We ran vdW-DF-cx on Pt substituting for Pd (next to 3 La and 6 Zn) in La3Pd4Zn4 [C2/m] (1 in 12) (remark: doubtful: it includes the strain energy of another functional's geometry) and found that its substitution energy is -0.4 eV.
We ran r2SCAN-L on the point defect Bi_{Nb} (site 2 of 2) in Nb₂TiSiC₄ [P3m1, trigonal] (1/8 substitution) (remark: doubtful: it includes the strain energy of another functional's geometry) and found that its substitution energy is 3.8 eV.
We ran DFT (r2SCAN) on As substituting for Ge in Y4SiGeS2 [I-4m2] (1 in 4) and found that its substitution energy is -1.8 eV.
When the point defect I_{Te} in Mg₂CdHgTe₄ [I-4, tetragonal] (1/16 substitution) is calculated with hybrid DFT (HSE06) (remark: doubtful: it includes the strain energy of another functional's geometry), the substitution energy is 1.0 eV.
We ran r2SCAN+rVV10 on vanadium incorporated on the Ta sublattice in Y₂TaNbO₈ [Cm, monoclinic] (1/4 substitution) and found that its substitution energy is 2.5 eV.
We ran DFT (r2SCAN) on the point defect Sn_{Al} in Ga₂AlSb₃ [P31m, trigonal] (1/6 substitution) (remark: doubtful) and found that its substitution energy is 1.1 eV.
We ran hybrid DFT (HSE06) on the point defect B_{C} (site 2 of 2) in Ti₈C₃N₄ [C2/m, monoclinic] (1/6 substitution) and found that its substitution energy is 0.9 eV.
When the point defect Ni_{Al} (5-fold site) in La₂Ag₂Al₃ [C2/m, monoclinic] (1/12 substitution) is calculated with SevenNet-l3i5 (machine-learned potential), the substitution energy is 0.2 eV.